Pb8Se3STe4 (R-3m) was studied in PW91, where its orientationally averaged effective hole mass (harmonic average) equals 0.101 m_0.